Simulation summary

PBE gives tetragonal Co3H2 (space group I4/mmm) a calculated density of 7.81 g/cc, a signed distance to the hull of all other phases (positive above) of 120 meV atom⁻¹, an E_coh of 3.80 eV atom⁻¹ and a Fermi-level density of states of 0.68 per eV per atom.